Calculated properties

a RuAl(110)/Pca2_1-Hf0.5Zr0.5O2(001)/RuAl(110) heterostructure under short-circuit boundary conditions (8 cation planes thick, ordered alloy, CsCl-type RuAl strained to fit the film, abrupt single-domain model, polarization counted from cubic fluorite, with 1 O removed for each outermost cation at its top interface, polarized toward the top interface) was studied in r²SCAN+rVV10 (remark: not checked against measurements), where its Δ(E_CBM − E_F) at the top interface relative to the stoichiometric termination equals -1.33 eV. Within r2SCAN meta-GGA, the Ga-Ta pair (Ga_Hf–Ta_Hf) in ordered Hf0.5Zr0.5O2 in No. 7 (polar orthorhombic phase, Hf and Zr in alternate (001) planes, charge 0, atom: Ga with 6 O at 1.94 to 2.26 Å, part of the defect) is found to have a ground-state partial charge on gallium from Bader analysis of 1.98 e. Within r²SCAN on HSE06 geometries, a Co interstitial (Co_i) in α-aluminium oxide (charge +2, spin 3/2, about Ci symmetry, nucleus: Al with 6 O at 1.83 to 2.03 Å, 3.7 Å from the atom with the most spin, mean of 2 alike) is found to have a ²⁷Al C_Q of 2.56 MHz and a spin density integrated over the atom's Voronoi cell of 0.002 electrons. Within r²SCAN+rVV10, the reaction AsH2C(CH3)3(g) + Cl* → AsHC(CH3)3* + HCl(g) (exchange with a surface group; the molecule's H atom bonds to the surface group's Cl atom, and the rest of the molecule stays on the surface) at a surface Al atom on otherwise clean AlAs(110) (a neighbouring As bears H, 1.36 nm² cell) (remark: not checked against measurements) is found to have an adsorption energy before reaction (negative if bound) of -1.21 eV and an overall reaction energy, from separated reactants to separated products of 1.29 eV. Within harmonic transition-state theory on optB88-vdW//rev-vdW-DF2, the elementary step Ru(acac)2(CO)2(ads) → Ru(acac)(CO)2(ads) + acac(ads) on O-precovered Ru(10-15) (5.9 O/nm²) (1.69 nm² cell, acac: acetylacetonate) (remark: the same calculation in rev-vdW-DF2 missed its lab check on clean surfaces' barriers; the layer rearranges into a higher form than its reference, and a lower one may exist; the search may have missed a lower arrangement of the layer; DFT didn't follow the whole path; may be too fast, as any rise to the separated fragments isn't counted) is found to have a log10(k_1/s⁻¹), forward step, T = 200 °C of 2.2, a log10(k_1/s⁻¹), forward step, T = 300 °C of 4.3, a log10(k_1/s⁻¹), forward step, T = 400 °C of 5.7 and a log10 of the reactive sticking coefficient at 300 °C, neglecting site blocking by the layer of 0.0. Within RPBE//rev-vdW-DF2, the reaction SiH2I2* → SiH2I* + I* on Si-terminated CoSi2(111) precovered with 2.7 Me-amd per nm² (1.49 nm² cell, Me-amd: N,N'-dimethylacetamidinate) (remark: the layer has a lower arrangement that the search missed; the barrier may be too low, as DFT didn't follow the whole path) is found to have a TS energy vs. gas-phase reactant of 1.37 eV. Within r2SCAN meta-GGA, N replacing O near the interface of an amorphous SiO2 layer on amorphous InGaZnO4 (1.1 Å into the a-InGaZnO4 from interface 2) (remark: one site in one model; shallow levels aren't counted; a charge that is stable in HSE06 wasn't tried in r2SCAN) is found to have a preferred charge state for a Fermi level at the valence band top of amorphous InGaZnO4 of 0.00 e and a q at E_F = E_CBM of amorphous InGaZnO4 of -1 e. Within r²SCAN+rVV10, a N interstitial (N_i) in BiSbTe3 in No. 10 (chemically ordered alloy) is found to have a shortest N–Sb bond length, q = -1 of 2.07 Å.